{"formula": "trigonal Mo3SnS7Te", "sg": "P3m1, no. 156", "case": "Cr substituting for Mo (site 1 of 3), 1 in 9", "xc": "r²SCAN+rVV10", "energy of substitution [eV]": 1.15}
{"formula": "Cu2HgSiSe2Te2", "sg": "C2", "case": "As substituting for Se, 1 in 8", "xc": "PET-MAD-S 1.6+D3(BJ) (machine-learned potential)", "energy of substitution [eV]": 0.79}
{"formula": "orthorhombic TiGeTe4", "sg": "Cmc21, no. 36", "case": "P substituting for Te (site 4 of 4), 1 in 24", "xc": "HSE06+D3(BJ)", "energy of substitution [eV]": 0.83}
{"formula": "tetragonal ordered Mg0.25Hg0.25Zn0.5Se", "sg": "I-42m, no. 121", "case": "Cu substituting for Zn, 1 in 8", "xc": "SCAN+rVV10", "remark": "doubtful: it includes the strain energy of another functional's geometry", "energy of substitution [eV]": 1.71}
{"formula": "InGa3N4", "sg": "Pmm2", "case": "P substituting for N (next to 2 Ga and 2 In), 1 in 16", "xc": "DFT-r2SCAN", "energy of substitution [eV]": 1.75}
{"formula": "trigonal Ge2Si5C5", "sg": "P3m1, no. 156", "case": "Ga substituting for Si (site 3 of 5), 1 in 20", "xc": "rMS-RPBEl", "remark": "doubtful: it includes the strain energy of another functional's geometry", "energy of substitution [eV]": -0.11}
{"formula": "triclinic K4PdP2S8", "sg": "P-1, no. 2", "case": "Te substituting for S (site 4 of 4), 1 in 16", "xc": "MACE-MPA-0 (machine-learned potential)", "energy of substitution [eV]": 0.70}
{"formula": "trigonal BaCa2MgSi2O8", "sg": "P-3, no. 147", "case": "Na substituting for Ca, 1 in 6", "xc": "PBEsol+D3(BJ)", "remark": "doubtful: it includes the strain energy of another functional's geometry", "energy of substitution [eV]": 4.99}